Computed values

Crystal, Case, Functional, Remark, Oxygen-17 quadrupolar coupling C_Q [MHz], Asymmetry η_Q of the quadrupole coupling tensor
InGaZnO₄ in a low-density amorphous state at 5.53 g/cm³, "O atom (bonded to 1 In and 2 Ga; 3.75 Å from the defect) at an O vacancy (charge +2; the missing O was bonded to 2 In, 1 Ga and 1 Zn; nearest metals Ga at 2.0 Å, Zn at 2.0 Å, In at 2.2 Å, In at 2.7 Å and In at 2.8 Å)", DFT (r2SCAN), such values missed their lab check; a learned potential made the glass, 4.52, 0.69